Simulation summary

HSE06+BSE predicts that Ca2SSe (P4/mmm) has a refractive index at 589 nm including excitonic effects of 2.525.
HSE06+BSE predicts that Ba2BiNbO6 (R-3) has a refractive index at 589 nm including excitonic effects of 2.531.
G0W0+BSE predicts that Ga2AlN3 (P3m1) has a refractive index at 589 nm including excitonic effects of 2.239.
HSE06+BSE gives Ga3GeCN3 (Pm) a refractive index at 589 nm including excitonic effects of 2.614.
HSE06+BSE gives LiI (P-3m1) (+1% uniaxial strain along [1-100]) a refractive index at 589 nm including excitonic effects of 2.041. When unstrained LiI (Fm-3m) is measured, the refractive index is 1.955 (at 589 nm, 298 K).
HSE06+BSE predicts that ordered Mg0.25Cd0.25Zn0.5S (P-42m) (-1% biaxial strain in the (001) plane) has a refractive index at 589 nm including excitonic effects of 2.567.
HSE06+BSE predicts that ordered YAl0.5Ga0.5O2S (I4mm) has a refractive index at 589 nm including excitonic effects of 2.217.
HSE06+BSE predicts that Bi2ScO4F (C2/m) has a refractive index at 589 nm including excitonic effects of 2.509.
HSE06+BSE gives wurtzite BeS (P63mc) (+2% biaxial strain in the (0001) plane) a refractive index at 589 nm including excitonic effects of 2.478.
HSE06+BSE predicts that post-perovskite MgGeO3 (Cmcm) has a refractive index at 589 nm including excitonic effects of 1.928. As measured, MgGeO3 (phase not stated) has a refractive index of 1.741 (at 589 nm, least principal value).
G0W0+BSE predicts that Cd2YSbO6 (R3) has a refractive index at 589 nm including excitonic effects of 2.076.
HSE06+BSE gives TlGaF6 (R-3) a refractive index at 589 nm including excitonic effects of 1.707.
HSE06+BSE predicts that MgO (+1.5% shear strain between [001] and [110]) has a refractive index at 589 nm including excitonic effects of 1.853. Experimentally, unstrained MgO (Fm-3m) has a refractive index of 1.74 (mean index).
G0W0+BSE predicts that BaSiN2 (I-42d) (+2.4% biaxial strain in the (110) plane) has a refractive index at 589 nm including excitonic effects of 2.543.
HSE06+BSE gives BaLuO2Cl (P4mm) a refractive index at 589 nm including excitonic effects of 1.986.
HSE06+BSE predicts that Y2LuAlO6 (R-3) (+2% biaxial strain in the (10-10) plane) has a refractive index at 589 nm including excitonic effects of 2.077.
HSE06+BSE predicts that HfGeSi2O8 (Immm) has a refractive index at 589 nm including excitonic effects of 1.954.
HSE06+BSE predicts that SrClBr (R-3m) (-0.5% biaxial strain in the (11-20) plane) has a refractive index at 589 nm including excitonic effects of 1.916.
HSE06+BSE gives Sr2CdO3 (P-3m1) a refractive index at 589 nm including excitonic effects of 2.218.
HSE06+BSE predicts that chalcopyrite CuAlS2 (I-42d) has a refractive index at 589 nm including excitonic effects of 2.577. In experiments on it, the refractive index is 2.4 (chalcopyrite).
HSE06+BSE gives ordered Sn0.5Ge0.5O2 (P2/c) a refractive index at 589 nm including excitonic effects of 2.068.
HSE06+BSE predicts that HfSnO4 (Cmmm) (-3% biaxial strain in the (001) plane) has a refractive index at 589 nm including excitonic effects of 2.067.
HSE06+BSE gives zinc-blende AlAs (F-43m) a refractive index at 589 nm including excitonic effects of 3.352. In experiments on it, the refractive index is 3.178 (zincblende, 298 K, at band-gap photon energy).
G0W0+BSE gives 6H-SiC (P63mc) (+2.4% biaxial strain in the (0001) plane, other dimensions held) a refractive index at 589 nm including excitonic effects of 2.644. When unstrained SiC (6H, P63mc) is measured, the refractive index is 2.6 (visible range).